First-principles data

formula	symmetry	system	method	remark	energy relative to the P3m1 order with 0% unlike pairs [meV/atom]
In3Ga2AlSb6	P3m1	P3m1 ordering, 12% unlike pairs	GGA-PBE	doubtful: it includes the strain energy of another functional's geometry	0.376
In4TeSe2S	P3m1	P3m1 ordering, 25% unlike pairs	PBE+D3(BJ)	-	-0.728